compound & symmetry & system & theory & remark & result \\
\hline
tetragonal ThPt₂Si₂ & I4/mmm & - & PBEsol & - & density of states within about 0.2 eV of the Fermi level 0.502 states/eV per atom \\
trigonal YSc₂N₃ & P3̄m1 & -2.4% biaxial strain in the (0001) plane, other dimensions held & PBE & - & mean distance to the nearest neighbour 2.273 Å; shortest distance from N to its first shell of neighbours 2.256 Å; longest distance from N to its first shell of neighbours 2.355 Å \\
KSrVO4 & Pnma & +1.5% biaxial strain in the (100) plane & PBE & - & energy relative to the unstrained cell 2.001 meV/atom; mean in-plane stress, positive in tension 1.537 GPa \\
trigonal In₂GaN₃ & P3̄m1 & +2.25% biaxial strain in the (10-10) plane, other dimensions held & PBE0@PBE & - & calculated smallest direct gap 1.899 eV \\
cubic KBa₄V₃O₁₂ & Im3̄m & - & r²SCAN & - & magnetic moment 0.00 μB per atom \\
Nb4W3Mo & Pm & - & r²SCAN & - & density of states within about 0.2 eV of the Fermi level 0.634 states/eV per atom \\
rhombohedral GaBAs₂ & R3m & +1.5% biaxial strain in the (0001) plane & PBEsol & - & lattice constant a 3.746 Å; lattice constant c 18.37 Å; density 5.141 g/cm³; mean distance to the nearest neighbour 2.189 Å; shortest distance from Ga to its first shell of neighbours 2.374 Å; longest distance from Ga to its first shell of neighbours 2.450 Å \\
trigonal ZnGeNAs & P3m1 & at 5 GPa & PBE & - & volume 16.4 Å³ per atom \\
orthorhombic Pb₃CdSn₂S₆ & Cmmm & +1.5% biaxial strain in the (100) plane & r²SCAN & - & lattice constant a 5.851 Å; lattice constant b 17.67 Å; lattice constant c 5.962 Å; density 6.269 g/cm³; mean distance to the nearest neighbour 2.819 Å; shortest distance from Pb to its first shell of neighbours 2.871 Å \\
trigonal RuNiCu & P3m1 & - & LDA & doubtful: it includes the strain energy of another functional's geometry & formation energy 0.23 eV per atom \\
monoclinic W₂V₂S₅Te₃ & Cm & - & r2SCAN+rVV10 & - & volume 20.5 Å³ per atom \\
tetragonal Ca₂CoPd₂Sb₄ & I4/mmm & - & PBE & - & largest spin moment on one atom 0.760 μB \\